First-principles data

compound & symmetry & system & method & remark & result \\
\hline
the gas-phase reaction IrCp(chd) + NH3 → Ir(NH2)(chd) + CpH & - & chd: 1,3-cyclohexadiene & ωB97M(2)//PBE0-D3(BJ) & not checked against measurements; the saddle lies below the separated products; the barrier from the reactants' complex may be much higher & apparent enthalpy barrier of the single step at 298 K, relative to infinitely separated reactants 173.9 kJ mol⁻¹ \\
gas-phase dissociation Nb(NtBu)(NEt2)⁻ → Nb(NtBu) + NEt2⁻ & - & - & ωB97M-V//ωB97X-D3(BJ) & not checked against measurements; a ground state's spin is unsure; spin-contaminated & energy change on dissociation at 0 K 3.45 eV \\
Br⁻ production by DEA to gas-phase SbCl$_{2}$Br with SbCl$_{2}$ as the neutral fragment & - & - & CCSD(T)//ωB97X-D3(BJ) & not checked against measurements & thermodynamic energy threshold E$_{thr}$ at 0 K -0.49 eV \\
surface-hydroxylated m-HfO$_{2}$(-111) (2.3 OH_t and 2.3 OH_br per nm²) & - & Cl atom (in Cl3Ti; bonded to Ti, and to Hf of the surface; one of 2 alike) of the adsorbed product of the step O-H* + TiCl4 → O-TiCl3* + HCl, surface concentration Γ = 0.76 nm⁻² & r²SCAN+rVV10 & the product may have lower forms & d(Cl–Ti) 2.33 Å; Cl–Hf(surf) bond length 2.68 Å; height relative to the topmost heavy atom of the surface before adsorption 0.8 Å \\
an O vacancy near the interface of amorphous Al2O3 on amorphous InGa3Zn2O8 & - & 1.3 Å into the amorphous Al2O3 from interface 2, total charge 0, reaction: the O vacancy + H2 → 2 H on its cations & r²SCAN+rVV10 & one path at one site in one model; not checked against measurements & E$_{a}$ (forward) 0.20 eV; activation energy for the reverse reaction, E$_{a}$,r 1.54 eV; ΔE = E$_{final}$ − E$_{initial}$ -1.35 eV \\
aluminum nitride (AlN) & - & Hg at the Al position, most stable geometry for each charge state & DD-r²SCAN & not checked against measurements & trace of the relaxation volume tensor for q = -1, E$_{F}$ at the VBM 11.6 Å3; relaxation volume ΔV$_{rel}$ of the -1 charge state, Fermi energy at the conduction band edge 4.6 Å3; strain derivative of the defect formation energy, dE_f/dε, for biaxial tension in the (001) plane, q = -1, E$_{F}$ at the VBM -316 meV/%; formation energy change per unit tensile strain under [100] uniaxial stress, q = -1, E$_{F}$ at the valence band maximum -113 meV/% \\
β-silicon nitride & P6$_{3}$/m & vacant N site, most stable geometry for each charge state & HSE06 & the supercell may bias an open shell's anisotropy; a charge isn't stable at this strain; not checked against measurements & thermodynamic transition level ε(+1/0) relative to the valence band maximum under -2% biaxial strain in the (001) plane 2.902 eV \\
amorphous sp² network of BN & - & one NH3 molecule, energetically preferred site in one glass model, centered 1.93 Å from the nearest atom of the unperturbed network, closest approach N–B at 1.58 Å & rev-vdW-DF2 on r²SCAN+rVV10 geometries & not checked against measurements; the glass is a bond-switching model; bonds of the glass change; for the intact gas, which may also react with the glass & ΔE$_{sol}$ (free gas → dissolved state, negative if exothermic) -1.64 eV \\
4H-SiC (P63mc) with B on 2.78% of the C sites (1.3×10²¹ cm⁻³) & - & periodic array of neutral dopants, site beside 4 Si (quasi-cubic), at the undoped r2SCAN lattice, site symmetry 3m, no spin-orbit coupling & HSE06 on r²SCAN geometries & not checked against measurements; another form is close in energy, and other methods may prefer it; its carriers are neither clearly free nor bound; the valence band edge is ill-defined & energy of the lowest minority-spin VBM-derived level relative to the undoped VBM -0.205 eV; spectral weight of the lowest-energy component of the split valence band maximum in the minority-spin channel 55 %; ΔE on doping, 2nd-lowest split VBM level (minority spin) 0.736 eV; host VBM character of the second-lowest VBM-derived minority-spin level 43 % \\
gaseous TaH & - & name: tantalum monohydride & binary-encounter-Bethe (BEB) theory on Hartree-Fock orbitals with an ωB97M-V threshold & not checked against measurements; its ionization threshold is unsure; Hartree-Fock's electronic state may differ from DFT's; a ground state's spin is unsure & total cross section for ionization by electron impact at 50 eV 6.77 Å²; total cross section for ionization by electron impact at 70 eV 6.56 Å²; total cross section for ionization by electron impact at 100 eV 5.99 Å²; total cross section for ionization by electron impact at 200 eV 4.43 Å²; total cross section for ionization by electron impact at 500 eV 2.49 Å²; total cross section for ionization by electron impact at 1000 eV 1.49 Å² \\
gas-phase reaction WF5Br → WF5 + Br & - & - & ωB97M(2)//PBE0-D3(BJ) & - & DH_298 (bond dissociation enthalpy) 253.0 kJ mol⁻¹ \\
amorphous ZrO2 between TiN(001) electrodes with 5.2 more O per nm² & - & O atom (bonded to 4 Zr at 2.06 to 2.53 Å; 4.1 Å into the amorphous ZrO2 from the electrode's outer plane) in a stack & r²SCAN & one small model of the interface & O Bader charge (ground state) -1.33 e; change in the atom's electron count on creating its core hole, for bands within about 1 eV of the Fermi level 0.00 \\